Crystal, Symmetry, Functional, Remark, Energy of mixing from BaTa2S6 and BaTa2Se6 in the C2/m structure [meV/atom]
monoclinic BaTa2Se5S, "Cm, #8", r2SCAN, doubtful: the cell and its end members may not have kept one structure, 6.683